When In-site Pb (PbIn) in intermetallic Ag₆InSn (P4/mmm, tetragonal) (1 out of 4) is calculated with DFT (PBEsol), the substitution energy is 0.65 eV.
When a neutral Al monovacancy (VAl) (5-fold site) in alpha-Al₂S₃ (P6₁, hexagonal) (Al-rich environment, 30 atoms per supercell) is calculated with PBE+D3 (remark: doubtful: it includes the strain energy of another functional's geometry), the formation energy is 5.42 eV.
We ran r2SCAN meta-GGA on a neutral Mg vacancy (site 2 of 3) in Mg4HfTiO8 (P2221) (28-atom cell, from the pure elements) and found that its formation energy is 9.26 eV.
When the (11-20) surface of ScInO3 (R3c) (8.0 Å film) is calculated with SCAN, the computed band gap is 2.79 eV.
When the (010) surface of Al5InAs6 (Cm) (18.3 Å film) is calculated with revPBE, the electron affinity is 4.06 eV.
We ran r2SCAN meta-GGA on Ti₂CN(112̄0) (R3̄m, rhombohedral) (4.5 Å thick film) and found that its surface energy is 3.60 J/m2.
We ran DFT (PBEsol) on the (001) surface of monoclinic ZrO2 (P21/c) (10.4 Å film) and found that its mean distance to the nearest neighbour is 2.019 Å, its distance between the film's outermost nuclei is 9.969 Å and its shortest distance between two atoms is 1.966 Å.
When a neutral Ga-on-In antisite defect (GaIn) (next to 3 As and 1 P) in In₃Ga₂P₃As₂ (Cm, monoclinic) (30-atom supercell, referenced to the pure elements) is calculated with PBEsol+D3 (remark: doubtful: it includes the strain energy of another functional's geometry), the formation energy is -0.16 eV.